crystal	symmetry	case	method	remark	result
pristine (100) facet of Cu	-	ordered monolayer of the alcohol C12H26O (R-OH → RO* + ½ H2, R = dodecyl), coverage 5.26 molecules nm⁻², 2 per surface cell	rev-vdW-DF2	this kind of calculation missed its lab check; such tilts were far too large	mean tilt of the tails from the surface normal 29.5 degrees
InP (space group F-43m) doped with 3.1×10²⁰ cm⁻³ Ca occupying 1.56% of the In sublattice	-	periodic dopant array, charge state q = 0, cell fixed to the undoped r2SCAN+rVV10 lattice, no SOC	LAK on r2SCAN geometries	the same calculation in HSE06 missed its lab check	rise of the absorption edge 0.210 eV; optical effective mass of the holes 0.636 m_e; unscreened plasma energy 0.815 eV
amorphous form of AlF$_{3}$	-	ligand transfer F* + BCl3 → Cl* + BFCl2, which hands Cl to a top Al atom (originally bonded to 5 F), 1.39 nm² supercell	r2SCAN+rVV10	this method missed its lab check on barriers; one site of one small amorphous model; the barrier may be largely the molecule's release from another site	activation barrier (from the adsorbed state) 0.57 eV; transition-state energy (relative to the separated reactants) -0.15 eV; reverse barrier (from the adsorbed products) 0.84 eV; overall barrier (largest rise from any state to a later one, desorption included) 0.70 eV
indium zinc oxide (amorphous, 5 In per 1 Zn)	-	O atom (bonded to 3 In; 3.65 Å from the defect) at an O vacancy holding one H (charge -1; as H on metal; the missing O was bonded to 3 In; nearest metals In at 1.7 Å, In at 2.0 Å, In at 2.3 Å, In at 2.9 Å and Zn at 3.4 Å)	r2SCAN meta-GGA	not checked against measurements; a learned potential made the glass; the structure isn't a minimum in HSE06; it may ionize in a larger cell; metals trap two of the electrons, and in HSE06 such forms are almost never as stable as charge +1; without the cell's charged background, about 0.2 eV higher per unit of positive charge; with the core hole its sign may differ	initial-state O 1s binding-energy shift (relative to its element's mean in the defect-free film) -0.68 eV; initial-state O 1s binding-energy shift (relative to the same atom without the defect) -0.18 eV
a shorted capacitor of tetragonal (P4mm) PbZr0.5Ti0.5O3 (001) between Pd(001) electrodes	-	17 cation planes thick, ending in (Zr,Ti)O2, ordered alloy, fcc Pd strained to fit the film, abrupt single-domain model	r2SCAN+rVV10	not checked against measurements; sensitive to spin	out-of-plane electric field in the film (negative if it opposes the polarization) -3.5 MV/cm
unpassivated (110) face of rutile-structured TiO$_{2}$	-	ordered monolayer of the thiol C7H8S (R-SH → RS* + H*, R = benzyl, H* on a surface anion), coverage 5.23 molecules nm⁻², 2 per surface cell	rev-vdW-DF2	this kind of calculation missed its lab check; sensitive to the slab's thickness; such changes were mostly too negative; not every molecule is bonded to the surface; protons moved, so the layer isn't quite the equation's product	change in work function on coating (the step in the vacuum level, with no band bending) -1.58 eV
pseudomorphic Nb on bare cubic TaN(100)	-	-	RPBE	the same calculation in r2SCAN+rVV10 missed its lab check on wetting; depends on the slab's thickness, as the crystal is unstable; a layer relaxed to another structure in this method; includes a change of the substrate itself; a soft, vacancy-free slab, unlike the real crystal	energy per atom to add monolayer 2 from the unstrained bulk metal 0.03 eV
amorphous Ga-Zn oxide (Ga:Zn = 1:5)	-	Zn atom (bonded to 3 O and 1 H; to 4 O without the defect; 1.71 Å from the defect) at interstitial H (charge -1; as H on metal; nearest metals Zn at 1.6 Å, Zn at 1.7 Å, Zn at 2.5 Å, Zn at 3.0 Å and Ga at 3.0 Å)	r2SCAN meta-GGA	such values missed their lab check; a learned potential made the glass; usually not the lowest form at this charge; includes a lasting rearrangement of the glass	quadrupole coupling C_Q of ⁶⁷Zn -15.3 MHz; field-gradient asymmetry η 0.88
α-cristobalite SiO2(101) with 4.9 single silanols per nm²	-	reaction Y-O-H* + Ti(OMe)4 → Y-O-Ti(OMe)3* + MeOH (next cycle's ligand exchange; following O-H* + YCp3 → O-Y(C5H5)2* + CpH and then O-Y(C5H5)2* + H2O → O-Y(C5H5)(OH)* + CpH and then O-Y(C5H5)(OH)* + H2O → O-Y(OH)2* + CpH; the grafted Y is bonded to three O and one OH of the surface), 1.63 nm² cell	HSE06-D3(BJ)//r2SCAN+rVV10	r2SCAN+rVV10 missed its lab check on barriers; a surface group had already gained or lost an atom, unlike in the equation; the reference surface relaxed to a lower form; the starting fragment isn't quite the equation's	activation barrier (from the adsorbed state) 0.90 eV; transition-state energy (relative to the separated reactants) -1.32 eV; reverse barrier (from the adsorbed products) 0.23 eV; overall barrier (largest rise from any state to a later one, desorption included) 1.14 eV
reaction Co(tmeda)Cl2* → Co(tmeda)Cl* + Cl* on Co/Si-terminated CoSi(100) precovered with 3.8 I per nm²	-	1.56 nm² cell, tmeda: tetramethylethylenediamine	rev-vdW-DF2	this method missed its lab check on clean surfaces' barriers; the search may have missed a lower arrangement of the layer; any barrier to entering the layer is left out	energy of the transition state relative to the gas-phase reactant -2.17 eV
Ge substituting for Al at the Σ3 (111)[1-10] symmetric tilt grain boundary in CsCl-type RhAl	-	one solute atom per 0.61 nm²	RPBE	not checked against measurements	segregation energy from a substitutional site in bulk RhAl (negative if bound) (most stable site) -0.75 eV
amorphous InGaZnO_x (In/Ga/Zn molar ratio 2/3/1)	-	O atom (bonded to 1 In and 2 Ga; 1.73 Å from the defect) at an O vacancy holding two H (charge +2; as one H on metal and a hydroxyl; the missing O was bonded to 1 In and 2 Ga; nearest metals Ga at 1.8 Å, In at 2.2 Å, Ga at 2.5 Å, Ga at 3.4 Å and Ga at 3.8 Å)	HSE06 on r2SCAN geometries	such values missed their lab check; a learned potential made the glass	quadrupole coupling C_Q of ¹⁷O -3.50 MHz
reaction Ni(tmeda)Cl2* → Ni(tmeda)Cl* + Cl* on Al/Ni-terminated NiAl(110) precovered with 6.1 Cl per nm²	-	1.64 nm² cell, tmeda: tetramethylethylenediamine	optB88-vdW//rev-vdW-DF2	the same calculation in rev-vdW-DF2 missed its lab check on clean surfaces' barriers; the barrier may be too high, as the path starts above the reactants' lowest state; the layer rearranges into a higher form than its reference, and a lower one may exist; the search may have missed a lower arrangement of the layer; any barrier to entering the layer is left out; no saddle was found on the path	energy of the proposed path's top relative to the gas-phase reactant -1.43 eV
hafnon (hafnium(IV) silicate)	-	F–Si defect pair (F$_{\mathrm{O}}$–Si$_{\mathrm{Hf}}$), charge 0, C1 symmetry, local vibrational mode: the only one, mainly a stretch of Si-F, in a phonon gap	r2SCAN meta-GGA	its lab check passed, but had no case like this	harmonic wavenumber 815 cm-1; harmonic wavenumber (³⁰Si in place of ²⁸Si at a Si 1.62 Å from the defect's F) 805 cm-1
intermediate of the gas-phase ligand exchange Hf(N(CH3)2)3Cp + AlH3 → HfH(N(CH3)2)2Cp + AlH2(N(CH3)2)	-	singlet spin state, old bonds retained alongside the new	PW6B95-D3(BJ)//ωB97X-D3(BJ)	not checked against measurements	enthalpy at 298 K relative to the separated reactants -170.0 kJ/mol
bare Si0.5Ge0.5(100), with buckled dimers (p(2×2))	-	C atom (bonded to H and 2 C, and to Si of the surface) of intact adsorbed Ru(EtCp)2, coverage 0.82 per nm²	r2SCAN+rVV10	one random arrangement of the alloy; partly dissociated, with a bond stretched by over 18%	bond length C-H 1.10 Å; shortest bond length C-C 1.48 Å; longest bond length C-C 1.50 Å; bond length C-Si (to the surface) 1.94 Å; height above the adsorbate-free surface's top heavy atom 1.4 Å
hydroxyl-terminated wurtzite ZnO(0001) with bridging OH at a surface density of 5.6 nm⁻²	-	surface Zn atom (bonded to 4 O, and to F of the adsorbate; 1.1 Å below the adsorbate-free surface's top heavy atom) beside intact adsorbed ClF3, θ = 0.92 nm⁻²	HSE06 ΔSCF on r2SCAN+rVV10 geometries	its lab check passed, but had no case like this; the slab has an unscreened polarization field; partly dissociated, with a bond stretched by over 18%; the slab's own field lowers the top's lines by roughly 0.2 eV against the substrate's; its calibration, in a metal, may not carry over; at best metastable, as a reacted form is lower; a bond of the surface opens	core-level Zn 2p3/2 binding energy (from the vacuum level of the adsorbate-free surface, calibrated to one measured line) 1024.37 eV
reaction Ru(CH3)Cp(CO)2* → Ru(CH3)(CO)2* + (Cp)* on Ru(0001) precovered with 10.1 O per nm²	-	supercell area of 1.59 nm²	rev-vdW-DF2	this method missed its lab check on clean surfaces' barriers; DFT didn't follow the whole path	activation barrier from the adsorbed reactant 2.23 eV; energy of the transition state relative to the gas-phase reactant 0.99 eV
Al-doped ZnSe (F-43m, 6.25% of Zn sites substituted, 1.4×10²¹ cm⁻³)	-	periodic dopants in the neutral charge state, lattice vectors of the r2SCAN-relaxed undoped host, spin-orbit effects omitted	HSE06 on r2SCAN geometries	not checked against measurements	dopant scattering potential for electrons (rms matrix element times cell volume, between states 1.11 Å⁻¹ apart and 1.25 eV from the band edge) 18 eV Å³
subsurface interstitial O under the Si-terminated ZrSi2(021) surface	-	axes c < a < b, the most weakly bound atom of an adsorbed layer of 9.8 O atoms/nm² (6 per cell), with the others left on the surface, most stable site up to 2.58 Å deep	rev-vdW-DF2	metastable, as a structure with a displaced host atom lies lower	vibrational frequency of O in the fixed host (lowest of three modes) 229 cm⁻¹; vibrational frequency of O in the fixed host (middle of three modes) 430 cm⁻¹; vibrational frequency of O in the fixed host (highest of three modes) 478 cm⁻¹
amorphous InGaZnO_x (In/Ga/Zn molar ratio 1/3/6)	-	O atom (bonded to 1 Ga and 2 Zn; 3.03 Å from the defect) at an O vacancy with one H 4.2 Å away (charge -1; as H on metal; the missing O was bonded to 1 Ga and 3 Zn; the metals nearest to the vacant site are Zn at 1.4 Å, Zn at 1.4 Å, Zn at 1.6 Å, Zn at 3.4 Å and Zn at 3.4 Å)	HSE06 on r2SCAN geometries	such values missed their lab check; a learned potential made the glass; metals trap two of the electrons, and in HSE06 such forms are almost never as stable as charge +1	quadrupole coupling C_Q of ¹⁷O 5.50 MHz
the aqueous cleavage of the Ge-Si bond of GeH2(SiH3)-SiH3 (a cluster model of SiGe) by HF	-	1 further explicit water, etchant at 1 mol/L, direct path with no adduct	DLPNO-CCSD(T)/CBS//B3LYP-D4 plus ωB97M-V/SMD solvation	this method missed its lab check	Gibbs energy of the reactant complex relative to the separated reactants (25 °C) 30.1 kJ/mol; Gibbs energy of the intermediate relative to the separated reactants (with the bond broken and a new group on the center, 25 °C) 247.9 kJ/mol; Gibbs energy of the second transition state relative to the separated reactants (H transfer, 25 °C) 253.4 kJ/mol; Gibbs energy of the product complex relative to the separated reactants (25 °C) 26.6 kJ/mol
gaseous PtMe2(PMe3)	-	name: dimethyl(trimethylphosphine)platinum	G0W0@ωB97X-D3(BJ)//ωB97X-D3(BJ)	not checked against measurements	binding energy of occupied level 1 (counted from the highest, with levels of like energy grouped) 7.7 eV; binding energy of occupied level 2 (counted from the highest, with levels of like energy grouped) 8.3 eV; binding energy of occupied level 3 (counted from the highest, with levels of like energy grouped) 8.3 eV; binding energy of occupied level 4 (counted from the highest, with levels of like energy grouped) 8.8 eV; binding energy of occupied level 5 (counted from the highest, with levels of like energy grouped) 11.2 eV; binding energy of occupied level 6 (counted from the highest, with levels of like energy grouped) 12.0 eV
hexagonal wurtzite Al$_{0.67}$Sc$_{0.33}$N(0001) slab between the Ti-terminated (111) surfaces of two TiN electrodes shorted together	-	8 cation planes thick, ordered alloy with zigzag chains of the rarer cation, rock-salt TiN strained to fit the film, abrupt single-domain model, with 1/3 N removed and 1/3 O added for each outermost cation at its top interface, polarized away from the top interface	LDA on r2SCAN+rVV10 geometries	not checked against measurements; the electrode is strained by up to 5.6%; a band edge may be pinned at the Fermi level	shift of the top interface's electron barrier from the stoichiometric interface's -0.30 eV
diamond (carbon)	-	Mg–Si defect pair (Mg$_{\mathrm{C}}$–Si$_{\mathrm{C}}$), charge -1, spin 1/2, about Cs symmetry, nucleus: C with 4 C at 1.51 to 1.55 Å, 4.41 Å from the atom with the most spin, mean of 2 alike	HSE06 hybrid DFT	-	principal ¹³C hyperfine value (smallest in size) 12.5 MHz; principal ¹³C hyperfine value (middle in size) 12.7 MHz; principal ¹³C hyperfine value (largest in size) 15.8 MHz; core-polarization part of the isotropic ¹³C hyperfine coupling -0.50 MHz
hydroxylated monoclinic ZrO$_{2}$ ($\bar{1}$11) facet with 4.5 μ-OH groups per nm²	-	C atom (in C5H5Zr; bonded to H, 2 C and Zr; one of 5 alike) of the adsorbed product of the step O-H* + (O)2Zr(C5H5)(NMe2)* → (O)3Zr(C5H5)* + HNMe2 (earlier: ZrCp(NMe2)3 binds at O-H and loses NMe2 as HNMe2, then the grafted group loses NMe2 as HNMe2 to another O-H), θ = 0.75 nm⁻²	r2SCAN ΔSCF on r2SCAN+rVV10 geometries	its lab check passed, but had no case like this; the product may have lower forms	core-level C 1s binding energy (from the vacuum level of the adsorbate-free surface, calibrated to one measured line) 289.54 eV
amorphous In2O3	-	In atom (bonded to 5 O; 3.89 Å from the defect) at an O vacancy (charge +2; the missing O was bonded to 4 In; nearest metals In at 2.5 Å, In at 2.5 Å, In at 2.5 Å, In at 2.7 Å and In at 3.5 Å)	HSE06 on r2SCAN geometries	such values missed their lab check, which had only other elements; a learned potential made the glass	quadrupole coupling C_Q of ¹¹⁵In -229 MHz
RhSi	Pnma	Sb on Si's site, rich limits set by the pure elements or spontaneous vacancies, ignoring other compounds	r2SCAN meta-GGA	not checked against measurements	solution energy (Rh-rich, Sb from bulk Sb) -0.28 eV; solution energy (Si-rich, Sb from bulk Sb) 1.41 eV
0.5 ML O(3-fold hollow)/W(110)-(2×1)	-	surface W atom (bonded to O and 10 W, and to C of the adsorbate; 1.1 Å below the adsorbate-free surface's top heavy atom; one of 2 alike) beside the adsorbed product of the step InMe3 → InMe2* + Me*, θ = 0.88 nm⁻²	r2SCAN ΔSCF on r2SCAN+rVV10 geometries	its lab check passed, but had no case like this; the product may have lower forms	core-level W 4f7/2 binding energy (from the Fermi level, calibrated to one measured line) 31.61 eV; core-level W 4f7/2 binding-energy shift (relative to the substrate's own line) 0.22 eV; initial-state part of the W 4f7/2 shift (relative to the substrate's own line) 0.31 eV; final-state (screening) part of the W 4f7/2 shift (relative to the substrate's own line) -0.09 eV
single B atom inserted into amorphous Ti$_{35}$Al$_{15}$N$_{50}$	-	in one cell, at the most stable site, with nearby atoms N 1.52, Al 2.17, Ti 2.28, Ti 2.45, Ti 2.56, Ti 2.57, Ti 2.67 Å away	r2SCAN meta-GGA	a most stable site has a host atom moved to another place, and a lower one may have been missed; a learned potential made the glass	Bader charge of B -0.63 e; rough partial volume of B 4.3 Å³; change in the cell's magnetic moment on adding B -0.57 μB; largest displacement of a host atom (one of N) 1.92 Å
(0001) surface of fluorinated α-Al$_{2}$O$_{3}$, 10.2 F atoms/nm²	-	reaction Al(NMe2)2* + F* + HNMe2(g) → Al(NMe2)3* + HF(g) at a top Al atom (originally bonded to 3 F and 3 O), with surface reconstruction, 1.37 nm² surface cell	ωB97M-V//r2SCAN+rVV10	not checked against measurements; a state may be metastable; the surface has many rebuilt forms, and lower ones may exist	reaction energy of the ligand's uptake 1.50 eV
an O vacancy with added H near the interface of orthorhombic Hf0.5Zr0.5O2(100) on amorphous Al2O3	-	0.7 Å into the amorphous Al2O3 from interface 1	r2SCAN meta-GGA	one site in one model; the passivant doesn't stay bonded at the defect; its depth differs with its charge; the same calculation in HSE06 missed its lab check	transition level above valence band of orthorhombic Hf0.5Zr0.5O2 (+3/+1) 1.99 eV